Simulation summary

polar orthorhombic (Pca21) HfO2 with Ti on 12.5% of the cation sites, (001) film at 0% biaxial strain, one quasi-random Hf28Ti4O64 cell by HSE06 on r2SCAN+rVV10 geometries (remark: not checked against measurements) → calculated band gap (counting any defect levels) 4.59 eV